Simulation summary

Within PBE+rVV10L, FeNiTe2 (P-3m1, trigonal) is found to have a density of states within about 0.2 eV of the Fermi energy of 0.939 states/eV per atom and a ⟨vF⟩ of 3.039 10⁵ m/s.

A sheet of SnPt2S2Te4 was studied in DFT (LDA), where its E_f equals -0.30 eV per atom.

a clinopyroxene magnesium metagermanate(001) slab (5.1 Å thick film) was studied in DFT-PBE (remark: doubtful: the cells may differ in a second way, such as a distortion that only some of them made, so their differences needn't come from the stated change), where its EA equals 3.68 eV.

a Co4Cu(001) slab (Immm, orthorhombic) (6.1 Å thick film) was studied in DFT (r2SCAN) (remark: doubtful: it includes the strain energy of another functional's geometry), where its surface energy γ equals 2.64 J m⁻².

WHfS2Se2 (P3m1) was studied in DFT (LDA), where its density of states within about 0.4 eV of the Fermi energy equals 0.194 states/eV per atom.

A neutral Se-on-W antisite (site 2 of 2) in NbW2MoSe8 (Pmm2) (24-atom cell) was studied in PBE+D3(BJ), where its density of states within about 0.4 eV of the Fermi energy equals 0.474 states/eV per atom.

NbMoSe2Te2 (P3m1, trigonal) was studied in rev-vdW-DF2, where its length of lattice vector a equals 3.487 Å and its unit-cell edge length c equals 13.51 Å.

Within DFT (LDA), Bi4SeS3Cl4 (Pm, monoclinic) is found to have a hole conductivity effective mass (directional harmonic mean) of 0.804 m0.

BaSrZrTiO6 (Pmm2, orthorhombic) was studied in rigid-ion Morse (force field) (remark: doubtful), where its compression modulus equals 172 GPa.

Ga2SeS (R3m, rhombohedral) was studied in PBE+D3(BJ), where its cell volume per atom equals 22.9 Å^3/atom.

GeSnO4 (Cmmm, orthorhombic) was studied in DFT (r2SCAN), where its cell volume per atom equals 10.7 Å^3/atom.

Within PBE0, a Cl atom occupying an O lattice site (Cl_O) in rutile (titanium(IV) oxide) (1 of 16 replaced) (remark: doubtful) is found to have a total spin magnetic moment of the cell of 0.250 Bohr magnetons and a maximum site-projected spin moment of 0.073 Bohr magnetons.

Within HSE06@PBE, a Ga2Ge2O7(001) slab (C2/c, monoclinic) (9.3 Å thick film) is found to have an EA of 4.20 eV.

In2Ga3P5 (R3m) was studied in DFT-PBEsol, where its effective mass of electrons equals 0.11 m0.

a CoAg(11-20) slab (P-6m2, hexagonal) (6.7 Å thick film) was studied in DFT-PBE (remark: doubtful: it includes the strain energy of another functional's geometry), where its surface energy γ equals 1.23 J m⁻².

An Al atom occupying a C lattice site (Al_C) in Si2CO6 (C2, monoclinic) (1 of 4 replaced) was studied in DFT-PBE (remark: doubtful: the run may have ended in a false, metastable or unconverged electronic or spin state), where its total spin magnetic moment of the cell equals 0.000 Bohr magnetons and its maximum site-projected spin moment equals 0.000 Bohr magnetons.